Computed values

r2SCAN gives Au4TaTi [P4/mmm] a m(Ti) of 0.78 μB.
r2SCAN+U+rVV10 predicts that MnAg2SrCl6 [R-3] has a m(Mn) of 4.51 μB.
r2SCAN predicts that SnFe3 [I4/mmm] has a m(Sn) of -0.07 μB.
r2SCAN+U+rVV10 predicts that molybdenum(V) fluoride (MoF5) [C2/c] has a m(Mo) of 0.51 μB.
r2SCAN+rVV10 gives NpI2Br [C2/m] a m(Np) of 3.76 μB.
r2SCAN+U+rVV10 gives Cr2TlCl6 [P2_1/m] a m(Cr) of 3.14 μB.
r2SCAN+U predicts that RaPuP2O8 [C2/c] has a m(Pu) of 3.66 μB.
r2SCAN+U gives Na2NiCrF7 [Imma] a m(Ni) of -1.74 μB and a m(Cr) of 2.40 μB.
r2SCAN+rVV10 predicts that Rb5Te2Cl2 [Cmce] has a m(Te) of 0.33 μB.
r2SCAN gives Ga3Ti2Hf3 [P6_3/mcm] a m(Hf) of 0.04 μB and a m(Ti) of 0.56 μB.
r2SCAN predicts that AuCo4Ti [F-43m] has a m(Ti) of -0.85 μB and a m(Co) of 1.86 μB.
Measurements on LaMnO3 (Pnma) find an ordered moment of 3.7 μB (for Mn). r2SCAN+U predicts that lanthanum manganese oxide (LaMnO3) [Pm-3m] has a m(Mn) of 3.43 μB.